| formula | space group | method | remark | direct absorption onset at α = 1 μm⁻¹ [eV] | theoretical absorption threshold measured from the band-gap energy [eV] | direct absorption onset at α = 10 μm⁻¹ [eV] | direct contribution to the absorption coefficient at 589 nm [per μm] | ideal PCE at 0.5 μm absorber thickness (direct transitions only) [%] |
|---|---|---|---|---|---|---|---|---|
| Ag2PbTiF8 | P2/m | r2SCAN shifted to the HSE06 gap | - | 3.66 | 0.14 | 3.88 | 0.00 | 0.6 |
| NaTl3(SeO3)2 | P-3m1 | r2SCAN shifted to the HSE06 gap | - | 4.26 | 0.25 | 4.38 | 0.00 | 0.0 |
| C14H11ClN4O2S | P-1 | r2SCAN+rVV10 shifted to the HSE06 gap | - | 3.03 | 0.08 | 3.70 | 0.00 | 2.6 |
| ZnCrF5 | C2/c | r2SCAN+U shifted to the HSE06 gap | - | 5.35 | 0.60 | 7.40 | 0.00 | 0.0 |
| Cs2K3TlBr6 | C2/m | r2SCAN shifted to the HSE06 gap+SOC | - | 4.45 | 0.01 | 4.64 | 0.00 | 0.0 |
| CaSnV2O8 | C2/m | r2SCAN shifted to the HSE06 gap | - | 5.07 | 0.41 | 5.19 | 0.00 | 0.0 |
| C6H6ClN3O2 | Pc | r2SCAN+rVV10 shifted to the HSE06 gap | - | 4.15 | 0.00 | 4.41 | 0.00 | 0.0 |
| TiGeVO6 | P42nm | r2SCAN+U shifted to the HSE06 gap | - | 3.19 | 0.15 | 4.13 | 0.00 | 2.3 |
| C9H10Br3NO | P-1 | r2SCAN+rVV10 shifted to the HSE06 gap | - | 4.65 | 0.07 | 5.58 | 0.00 | 0.0 |
| Sr2ZnO2BrCl | I4mm | r2SCAN shifted to the HSE06 gap | - | 5.16 | 1.91 | 5.83 | 0.00 | 0.0 |
| Bi3InTa4O16 | P1 | r2SCAN shifted to the HSE06 gap+SOC | - | 4.04 | 0.12 | 4.38 | 0.00 | 0.0 |
| KTbSnCl6 | P-31c | r2SCAN+rVV10 shifted to the HSE06 gap | 4f levels left out | 4.98 | 0.13 | 4.98 | 0.00 | 0.0 |
| BaAl4O7 | Pmn21 | r2SCAN shifted to the HSE06 gap | - | 6.62 | 0.56 | 7.38 | 0.00 | 0.0 |
| CsHP2O6 | P-1 | r2SCAN shifted to the HSE06 gap | - | 8.03 | 0.79 | 9.26 | 0.00 | 0.0 |
| RbGaSn2F8 | P-1 | r2SCAN+rVV10 shifted to the HSE06 gap | - | 5.11 | 0.72 | 5.52 | 0.00 | 0.0 |
| CuSbF5 | C2/c | r2SCAN+rVV10 shifted to the HSE06 gap | - | 4.61 | 0.09 | 5.05 | 0.00 | 0.0 |
| C12H22O4Pb | P-1 | r2SCAN+rVV10 shifted to the HSE06 gap | - | 5.79 | 0.21 | 5.94 | 0.00 | 0.0 |
| BaPdTeO6 | P312 | r2SCAN shifted to the HSE06 gap | - | 3.41 | 0.09 | 3.70 | 0.00 | 1.7 |
| NaVO(AsO4) | P21/c | r2SCAN+U shifted to the HSE06 gap | - | 3.37 | 0.17 | 5.12 | 0.00 | 1.4 |
| CsK3Zn2H8 | P-3m1 | r2SCAN shifted to the HSE06 gap | - | 3.84 | 0.02 | 4.70 | 0.00 | 0.2 |
| RbCd(SCN)3 | P21/c | r2SCAN shifted to the HSE06 gap | - | 4.63 | 0.15 | 5.08 | 0.00 | 0.0 |
| C12H11NO2S | P-1 | r2SCAN+rVV10 shifted to the HSE06 gap | - | 3.26 | 0.10 | 3.39 | 0.00 | 2.2 |
| Cs3Rb2TlCl6 | C2/m | r2SCAN+rVV10 shifted to the HSE06 gap | - | 5.20 | 0.13 | 5.69 | 0.00 | 0.0 |
| tetragonal yttrium oxyfluoride | - | r2SCAN shifted to the HSE06 gap | - | 6.90 | 0.26 | 7.40 | 0.00 | 0.0 |
| Na5AmO6 | C2/m | r2SCAN shifted to the HSE06 gap | - | 3.93 | 0.20 | 4.84 | 0.00 | 0.1 |
| Fr2UF7 | C2/c | r2SCAN+U shifted to the HSE06 gap | - | 5.23 | 1.75 | 5.80 | 0.00 | 0.1 |
| BiGaV2O8 | P-3m1 | r2SCAN shifted to the HSE06 gap+SOC | - | 3.58 | 0.16 | 3.90 | 0.00 | 0.9 |
| C26H20CoN10S2 | C2/m | r2SCAN+rVV10 shifted to the HSE06 gap | - | 4.36 | 0.74 | 4.65 | 0.00 | 0.0 |
| NaPb2LaCl8 | P2/m | r2SCAN shifted to the HSE06 gap+SOC | - | 4.28 | 0.37 | 4.43 | 0.00 | 0.0 |
| Tl2Cu(SO4)2·6H2O | P21/c | r2SCAN shifted to the HSE06 gap | - | 5.30 | 0.97 | 8.39 | 0.00 | 0.0 |
| NaScCl4 | C2/c | r2SCAN+rVV10 shifted to the HSE06 gap | - | 5.28 | 0.23 | 5.49 | 0.00 | 0.0 |
| Cs2RbKBr4 | P2/m | r2SCAN+rVV10 shifted to the HSE06 gap | - | 5.55 | 0.02 | 6.29 | 0.00 | 0.0 |